{"compound": "Sr2HfO4 (010)", "space_group": "Pbam", "system": "t_film = 10.3 Å", "method": "GGA-PBE", "average nearest-neighbor distance [Å]": 2.191, "separation of the film's two opposite outermost atomic planes [Å]": 8.810, "minimum distance between any two atoms [Å]": 2.052}
{"compound": "ZrO2", "space_group": "P42/nmc", "system": "neutral Zr vacancy, 24-atom cell, Zr-rich", "method": "GGA-PBEsol", "formation energy E_f [eV]": 16.53}
{"compound": "Ge2TeSe", "system": "two-dimensional crystal", "method": "HSE06", "E_vac − E_VBM [eV]": 4.64}
{"compound": "NbSSe", "system": "substitutional bismuth impurity at the selenium site (Bi_Se) in a sheet, 1 of 12 replaced", "method": "GGA-PBE", "remark": "doubtful: the average over energy may be far from the value at the Fermi level itself, and can even change the other way", "near-Fermi-level density of states (DOS, window half-width ≈ 0.4 eV) [states/eV per atom]": 0.637}
{"compound": "KNaI2", "space_group": "R-3m", "method": "GGA-PBEsol", "frequency of the lowest Γ-point optical mode (negative values denote imaginary frequencies) [cm^-1]": 51.84}
{"compound": "B2 CaCd", "method": "GGA-PBEsol", "enthalpy of formation [eV per atom]": -0.36}
{"compound": "antifluorite Li2Te", "method": "SevenNet-0 (machine-learned potential)", "enthalpy of formation [eV per atom]": -1.03, "measured": "formation enthalpy -85 kcal/mol, or -1.23 eV/atom (298 K)"}
{"compound": "CoRuCu2Al8", "space_group": "I4/mmm", "method": "GGA-PBE", "remark": "doubtful: it includes the strain energy of another functional's geometry", "enthalpy of mixing ΔH_mix from the P4/mmm end members RuCuAl4 and CoCuAl4 [meV/atom]": 6.856}